{"formula": "zinc-blende Si0.5Ge0.5", "case": "vacancy on the Si sublattice next to H in an interstitial position, an ordered alloy, charge 0, spin 1/2, about Cs symmetry, nucleus: Ge with 4 Si at 2.40 to 2.41 Å, 3.96 Å from the atom with the most spin, mean of 2 alike", "xc": "HSE06", "net spin on the atom (in its Voronoi cell) [electrons]": 0.037, "net s spin on the atom (in its PAW sphere) [electrons]": 0.004, "net p spin on the atom (in its PAW sphere) [electrons]": 0.020, "net d spin on the atom (in its PAW sphere) [electrons]": 0.001}
{"formula": "diamond cubic Si", "case": "Cd in an interstitial position, charge +1, spin 1/2, about Td symmetry, nucleus: Si with 4 Si at 2.35 to 2.36 Å, 4.72 Å from the atom with the most spin, mean of 4 alike", "xc": "HSE06", "remark": "this charge is never the stable one; probably depends on the cell's size", "net spin on the atom (in its Voronoi cell) [electrons]": 0.003, "net s spin on the atom (in its PAW sphere) [electrons]": 0.002}
{"formula": "4H-SiC", "sg": "P63mc", "case": "interstitial C next to interstitial C, 4H polytype, charge +1, spin 1/2, about Cs symmetry, nucleus: C with 1 C at 1.43 Å and 3 Si at 1.83 to 1.86 Å, 2.38 Å from the atom with the most spin", "xc": "r2SCAN on HSE06 geometries", "net spin on the atom (in its Voronoi cell) [electrons]": 0.082}
{"formula": "ZnGaInO4", "sg": "P2/m", "case": "Mg dopant on a Zn site next to F in an interstitial position, Ga and Zn ordered in rows, charge 0, spin 1/2, about C1 symmetry, nucleus: F with 1 Ga at 1.85 Å and 1 Mg at 1.88 Å, part of the defect, 2.26 Å from the atom with the most spin", "xc": "PBEsol on HSE06 geometries", "remark": "a lower, rearranged state exists", "net spin on the atom (in its Voronoi cell) [electrons]": 0.041}
{"formula": "HfO2", "sg": "Pca21", "case": "interstitial H next to interstitial H, charge +1, spin 1/2, about C1 symmetry, nucleus: Hf with 7 O at 2.03 to 2.27 Å, 4.65 Å from the atom with the most spin", "xc": "DD-PBE0 on HSE06 geometries", "remark": "this charge is never the stable one; the electron may be partly the host's own", "net spin on the atom (in its Voronoi cell) [electrons]": 0.008}
{"formula": "anatase TiO2", "sg": "I4_1/amd", "case": "Cu dopant on a Ti site, charge 0, spin 3/2, about C2v symmetry, nucleus: O with 2 Ti at 1.92 Å and 1 Cu at 1.97 Å, 1.97 Å from the atom with the most spin", "xc": "r2SCAN on HSE06 geometries", "remark": "a lower, rearranged state exists", "net spin on the atom (in its Voronoi cell) [electrons]": 0.199}
{"formula": "α-quartz SiO2", "sg": "P3_221", "case": "Na in an interstitial position, charge 0, spin 1/2, about C1 symmetry, nucleus: Si with 4 O at 1.69 to 1.76 Å, with the most spin", "xc": "HSE06", "remark": "this charge is never the stable one", "net spin on the atom (in its Voronoi cell) [electrons]": 0.575, "net s spin on the atom (in its PAW sphere) [electrons]": 0.121, "net p spin on the atom (in its PAW sphere) [electrons]": 0.118, "net d spin on the atom (in its PAW sphere) [electrons]": 0.028}
{"formula": "sinoite (Si2N2O)", "case": "vacancy on the Si sublattice, charge +1, spin 1/2, about C1 symmetry, nucleus: Si with 1 O at 1.62 Å and 3 N at 1.72 to 1.73 Å, 3.42 Å from the atom with the most spin", "xc": "PBEsol on HSE06 geometries", "remark": "the state is in doubt", "net spin on the atom (in its Voronoi cell) [electrons]": 0.003}
{"formula": "zinc-blende InP", "sg": "F-43m", "case": "vacancy of In, charge -1, spin 1, about C2v symmetry, nucleus: In with 4 P at 2.51 to 2.59 Å, 4.91 Å from the atom with the most spin, mean of 2 alike", "xc": "DD-PBE0 on HSE06 geometries", "remark": "a lower, rearranged state exists; the ground state is unsure", "net spin on the atom (in its Voronoi cell) [electrons]": -0.001}
{"formula": "cubic Y2O3", "sg": "Ia-3", "case": "interstitial O, charge +1, spin 1/2, about C1 symmetry, nucleus: O with 1 O at 1.32 Å and 3 Y at 2.31 to 2.60 Å, 1.32 Å from the atom with the most spin", "xc": "r2SCAN on HSE06 geometries", "net spin on the atom (in its Voronoi cell) [electrons]": 0.354}
{"formula": "α-Ge", "case": "vacancy, at the measured lattice, charge -3, spin 1/2, about C1 symmetry, nucleus: Ge with 4 Ge at 2.45 to 2.48 Å, 7.53 Å from the atom with the most spin", "xc": "HSE06", "remark": "probably depends on the cell's size; sensitive to the k-mesh", "net spin on the atom (in its Voronoi cell) [electrons]": 0.032, "net s spin on the atom (in its PAW sphere) [electrons]": 0.003, "net p spin on the atom (in its PAW sphere) [electrons]": 0.017, "net d spin on the atom (in its PAW sphere) [electrons]": 0.001}
{"formula": "beta-Si3N4", "sg": "P63/m", "case": "Mn on Si's site, charge +1, spin 1, about Cs symmetry, nucleus: Si with 4 N at 1.72 to 1.76 Å, 3.09 Å from the atom with the most spin, mean of 2 alike", "xc": "HSE06", "net spin on the atom (in its Voronoi cell) [electrons]": 0.007, "net s spin on the atom (in its PAW sphere) [electrons]": 0.002, "net p spin on the atom (in its PAW sphere) [electrons]": 0.003, "net d spin on the atom (in its PAW sphere) [electrons]": 0.002}
{"formula": "ordered Hf0.5Zr0.5O2", "sg": "Pc", "case": "La dopant on a Zr site, polar orthorhombic phase, Hf and Zr in alternate (001) planes, charge 0, spin 1/2, about C1 symmetry, nucleus: Hf with 7 O at 2.02 to 2.27 Å, 4.02 Å from the atom with the most spin", "xc": "DD-PBE0 on HSE06 geometries", "remark": "a lower, rearranged state exists", "net spin on the atom (in its Voronoi cell) [electrons]": 0.008}
{"formula": "hexagonal La2O3", "case": "F dopant on an O site, charge 0, spin 1/2, on the O site with 6 La at a mean 2.73 Å, about C3v symmetry, nucleus: La with 6 O at 2.33 to 2.79 Å and 1 F at 2.79 Å, 3.73 Å from the atom with the most spin, mean of 3 alike", "xc": "DD-PBE0 on HSE06 geometries", "remark": "this charge is never the stable one; the defect's images may have set the spin's place", "net spin on the atom (in its Voronoi cell) [electrons]": 0.052}
{"formula": "tetragonal rutile SnO2", "case": "interstitial O, charge +1, spin 1/2, about C1 symmetry, nucleus: Sn with 6 O at 2.06 to 2.07 Å, 4.27 Å from the atom with the most spin", "xc": "PBEsol on HSE06 geometries", "net spin on the atom (in its Voronoi cell) [electrons]": 0.000}
{"formula": "monoclinic ZrO2", "sg": "P2_1/c", "case": "H in an interstitial position, charge 0, spin 1/2, about C1 symmetry, nucleus: Zr with 7 O at 2.13 to 2.26 Å and 1 H at 2.36 Å, with the most spin", "xc": "PBEsol on HSE06 geometries", "remark": "this charge is never the stable one", "net spin on the atom (in its Voronoi cell) [electrons]": 0.263}